amorphous Sc2O3 network, one Ar atom, static structure, most stable location in one simulation box, center-to-nearest-atom distance in undisturbed glass: 2.08 Å, shortest contact: Ar···O 2.66 Å / r2SCAN+rVV10 (remark: a learned potential made the glass; bonds of the glass change) / net Bader charge of the argon atom: -0.05 e / largest atomic displacement u_max (glass atoms only): 1.05 Å / energy cost of deforming the glass: 0.39 eV / strain energy remaining after removal of the gas: 0.08 eV
WC (space group P-6m2), Ar interstitial (Ar_i), alternative low-energy site, Ar kicks out a host C atom and occupies its site, coordinated by 6 W and 3 C, 0.43 Å from the nearest ideal C position, with host C displaced off-lattice / DFT (r2SCAN) / Ar Bader charge: -0.40 e / Ar Bader volume: 10.9 Å^3